r2SCAN+rVV10 gives rhombohedral K6OCl4 (R-3c) an energy of formation of -1.99 eV/atom.
DFT (r2SCAN) predicts that tetragonal La3In2 intermetallic (P4/mbm) has a mean Bader basin volume (La) of 31.0 Å³ and a mean Bader basin volume (In) of 39.2 Å³.
DFT (r2SCAN) predicts that orthorhombic barium europium aluminum oxide BaEuAl4O8 (Imm2) has an electron mass (along b) of 0.46 m_e, an electron mass (along c) of 0.47 m_e and an electron mass (along a) of 0.51 m_e.
DFT (r2SCAN) predicts that orthorhombic RhZnGa intermetallic (Pmmm) has an electrons per atom (filled shells, Ga 4p) of 2.2 and a band centre from the Fermi level (filled shells, Ga 4p) of -3.87 eV.